Computed values

rev-vdW-DF2 gives CH3CH2C(O)CHCCHC(ads) → CH3CH2C(O)CHCCC(ads) + H(ads) on the Ir(211) surface a length of the breaking C-H bond in the transition state of 1.53 Å, a transition-state imaginary-mode wavenumber with immobile slab atoms, sign dropped of 941 cm-1, a net charge on the adsorbate at the saddle point (Bader partitioning) of -0.78 e and a zero-point energy correction to the forward activation energy of -0.17 eV.
r²SCAN+rVV10 gives acetic acid adsorbed on amorphous Si2N2O with 1.7 NH2, 3.4 OH and 3.4 NH per nm² (coverage 0.85 per nm², intact) (remark: one small patch, and a learned potential made the glass; the surface is metastable, as it has a lower form) an adsorption-induced deformation energy of the surface of 0.15 eV, an energy cost of distorting the adsorbate from its free geometry to its adsorbed geometry of 0.15 eV, an interaction energy of the strained adsorbate and surface in the distortion/interaction analysis of -1.35 eV and a nonlocal correlation contribution to the adsorption energy (dispersion) of -0.26 eV.
r²SCAN+rVV10//rev-vdW-DF2 gives the reaction CH2C(O)CHCCHC* → CHC(O)CHCCHC* + H* on Ru(0001) (remark: the same calculation in rev-vdW-DF2 missed its lab check) a barrier height from the adsorbed reactant to the transition state of 0.80 eV.
r²SCAN with semicore states predicts that an O atom (bonded to 4 In at 2.07 to 2.28 Å) in amorphous InGaZnO4 cooled from the melt at 270 K/ps (defect-free, quenched sample 7) (remark: such values missed their lab check; a learned potential made the glass) has a ¹⁷O quadrupole coupling C_Q (eQV_zz/h) of 2.71 MHz.
LAK on r²SCAN geometries gives an O atom (bonded to 4 In; 2.98 Å from the defect) (the higher in coupling of 2 such) at an O vacancy holding one H (charge +1; as H on metal; the missing O was bonded to 3 In; nearest metals In at 2.3 Å, In at 2.7 Å, In at 2.8 Å, In at 2.8 Å and In at 3.6 Å) in amorphous In2O3 (remark: such values missed their lab check; a learned potential made the glass) a ¹⁷O quadrupole coupling C_Q (eQV_zz/h) of 2.65 MHz.
RPBE//rev-vdW-DF2 predicts that CHC(O)O* dissociation into CO2* and CH* on Rh(111) (remark: not checked against measurements) has an energy change of the surface reaction, each species adsorbed on its own of -1.02 eV.
transition-state theory on rev-vdW-DF2//r²SCAN+rVV10 predicts that WCl5 adsorbed on a full inhibitor layer of butanethiol (bound by BuSH → C4H9* + S* + ½ H2; 2.7 per nm²), less one molecule per cell, on clean W(110) surface (1.48 nm² cell) (remark: not checked against measurements; with estimated vibrations) has an E_a(molecular desorption, 400 °C) in the Arrhenius rate law of 4.50 eV, a common logarithm of k_des in s⁻¹ for the molecularly adsorbed species leaving intact at 250 °C of -25.8, a common logarithm of k_des in s⁻¹ for the molecularly adsorbed species leaving intact at 400 °C of -16.1 and a common logarithm of k_des in s⁻¹ for the molecularly adsorbed species leaving intact at 550 °C of -10.0.
ωB97M-V/SMD//B3LYP-D4 predicts that the combined attack of HF(aq) and H3O⁺(aq) that cleaves the Si–N bond in silicon nitride modeled as the cluster Si(NH2)3-NH2 (3 further explicit waters, etchant at 1 mol/L, its parts already together, an alternative to the lowest path found, associative path) (remark: this method missed its lab check; ωB97M-V's Si-N barriers are far below those from measured etch rates) has an overall free-energy barrier ΔG‡ (25 °C, largest climb from the reactants or any earlier minimum) of 30.1 kJ mol⁻¹.